Q: What does DFT-PBEsol give for SnRhRuY in F-43m?
A: The enthalpy of formation is -0.62 eV atom⁻¹.

Q: What does DFT (r2SCAN) give for GeSiC in I4_1md?
A: The enthalpy of formation is 0.39 eV atom⁻¹.

Q: What does hybrid DFT (HSE06) give for PtPd3La4P2As2O4 in Fmm2 (remark: doubtful: it includes the strain energy of another functional's geometry)?
A: The enthalpy of formation is -2.07 eV atom⁻¹.

Task: estimate the WC result for Ga4AlInPAs5 in Cm.
Answer: enthalpy of formation -0.33 eV atom⁻¹

Task: estimate the DFT (r2SCAN) result for AgCu2LiO4 in Pmm2.
Answer: enthalpy of formation -0.79 eV atom⁻¹

Q: What does hybrid DFT (HSE06) give for PtV2Si2 in P4/mbm (remark: doubtful: it includes the strain energy of another functional's geometry)?
A: The enthalpy of formation is -0.63 eV atom⁻¹.

Q: What does DFT (LDA) give for CdNaRbTe2 in Cccm (remark: doubtful: it includes the strain energy of another functional's geometry)?
A: The enthalpy of formation is -0.77 eV atom⁻¹.

Q: What does DFT (LDA) give for ordered Zr0.25Ti0.75MoGe in Pm (remark: doubtful: it includes the strain energy of another functional's geometry)?
A: The enthalpy of formation is -0.53 eV atom⁻¹.